1. α-cristobalite SiO₂(101) terminated by 4.9 non-geminal single silanol groups per nm², reaction O-H* + Hf(MeCp)2Me(OMe) → O-Hf(MeCp)Me(OMe)* + MeCpH (first ligand exchange), 1.63 nm² surface cell: transition-state theory on r2SCAN+rVV10 (remark: this method missed its lab check on barriers) log10(k/s⁻¹) from the adsorbed state at 100 °C -3.1, log10(k/s⁻¹) from the adsorbed state at 200 °C 0.3, log10(k/s⁻¹) from the adsorbed state at 300 °C 2.4, log10(k/s⁻¹) from the adsorbed state at 400 °C 3.9
2. otherwise H-covered Si(110), reaction Br* + H* → HBr(g) (recombinative desorption) at two bonded surface atoms (Si-Br and Si-H), 1.25 nm² cell: transition-state theory on HSE06-D3(BJ)//r2SCAN+rVV10 (remark: r2SCAN+rVV10 missed its lab check on barriers; the products lie above the transition state; the saddle may be that of another motion) log10[k(400 °C)/s⁻¹] -7.5, log10[k(600 °C)/s⁻¹] -2.7, log10[k(800 °C)/s⁻¹] 0.4, log10[k(1000 °C)/s⁻¹] 2.4
3. Cl/Si(001)-(2×1), reaction SiH2(g) + Cl* → SiH2Cl* (insertion in a surface bond) at a surface Ge atom next to Si, 2.36 nm² surface cell: transition-state theory on rev-vdW-DF2//r2SCAN+rVV10 (remark: not checked against measurements; a higher saddle may lie on the way; a lower path may exist) log10(k/s⁻¹) from the adsorbed state at 400 °C 5.0, log10(k/s⁻¹) from the adsorbed state at 600 °C 6.8, log10(k/s⁻¹) from the adsorbed state at 800 °C 7.9, log10(k/s⁻¹) from the adsorbed state at 1000 °C 8.7
4. hydroxylated monoclinic HfO2(-111), with 2.3 terminal OH and 2.3 bridging OH per nm², reaction O-H* + HfI4 → O-HfI3* + HI (first ligand exchange), 1.31 nm² cell: transition-state theory on ωB97M-V//r2SCAN+rVV10 (remark: r2SCAN+rVV10 missed its lab check on barriers; a higher saddle may lie on the way; a lower path may exist; other bonds change too; the products lie above the transition state) log10(k/s⁻¹) from the adsorbed state at 100 °C -3.6, log10(k/s⁻¹) from the adsorbed state at 200 °C -0.1, log10(k/s⁻¹) from the adsorbed state at 300 °C 2.2, log10(k/s⁻¹) from the adsorbed state at 400 °C 3.8
5. hydroxylated (0001) surface of α-Al₂O₃ with a bridging OH density of 15.3 nm⁻², reaction O-H* + ZrCl4 → O-ZrCl3* + HCl (first ligand exchange), 1.37 nm² surface cell: transition-state theory on ωB97M-V//r2SCAN+rVV10 (remark: r2SCAN+rVV10 missed its lab check on barriers) log10(k/s⁻¹) from the adsorbed state at 100 °C -2.4, log10(k/s⁻¹) from the adsorbed state at 200 °C 0.9, log10(k/s⁻¹) from the adsorbed state at 300 °C 3.0, log10(k/s⁻¹) from the adsorbed state at 400 °C 4.5
6. β-Si3N4(0001) with 6.0 F and 6.0 NH per nm², ligand transfer F* + Sn(acac)2 → acac* + SnF(acac), which hands acac to a top Si atom (originally bonded to 3 N and 1 F), 1.50 nm² cell: transition-state theory on ωB97M-V//r2SCAN+rVV10 (remark: r2SCAN+rVV10 missed its lab check on barriers; a lower path may exist) log10(k/s⁻¹) from the adsorbed state at 150 °C -9.6, log10(k/s⁻¹) from the adsorbed state at 250 °C -5.3, log10(k/s⁻¹) from the adsorbed state at 350 °C -2.3
7. H-covered 4H-SiC(0001) with bilayer steps, apart from the reacting sites, reaction NH3(g) → NH2* + H* (dissociative adsorption; NH2 goes to the Si atom and H to the C atom) at an atom of a step's edge and a top atom bonded to it (bare C and bare Si), 2.62 nm² surface cell: transition-state theory on r2SCAN+rVV10 (remark: this method missed its lab check on barriers) log10(k/s⁻¹) from the adsorbed state at 1100 °C 10.6, log10(k/s⁻¹) from the adsorbed state at 1350 °C 11.0, log10(k/s⁻¹) from the adsorbed state at 1600 °C 11.2
8. Mo(110) with a terrace Cl coverage of 0.9 nm⁻², etch step *MoO2Cl + *Cl → MoO2Cl2(g) (the Mo is an adatom, and takes Cl from the terrace), 1.12 nm² surface cell: transition-state theory on r2SCAN+rVV10 (remark: not checked against measurements; a higher saddle may lie on the way; the products lie above the transition state) lg(k/s⁻¹) for passage over the barrier at 25 °C 1.4, lg(k/s⁻¹) for passage over the barrier at 250 °C 6.3, lg(k/s⁻¹) for passage over the barrier at 600 °C 9.0
9. W(110) with a terrace Br coverage of 3.5 nm⁻², etch step *WBr + *Br → WBr2(g) (the W is an adatom, and takes Br from the terrace), 1.13 nm² surface cell: transition-state theory on RPBE//r2SCAN+rVV10 (remark: not checked against measurements; a higher saddle may lie on the way; its electronic state is in doubt; the products lie above the transition state) lg(k/s⁻¹) for passage over the barrier at 25 °C 2.4, lg(k/s⁻¹) for passage over the barrier at 250 °C 6.9, lg(k/s⁻¹) for passage over the barrier at 600 °C 9.2
10. Si(001)-(2×1):H surface, apart from the reacting sites, reaction Si2H6(g) → SiH3* + SiH3* (dissociative adsorption; SiH3 goes to the P atom and SiH3 to the Si atom) at the two atoms of one dimer (bare Si and bare P), 2.36 nm² surface cell: transition-state theory on HSE06-D3(BJ)//r2SCAN+rVV10 with a ωB97M-V cluster correction (remark: r2SCAN+rVV10 missed its lab check on barriers) log10(k/s⁻¹) from the adsorbed state at 800 °C 9.5, log10(k/s⁻¹) from the adsorbed state at 1000 °C 10.0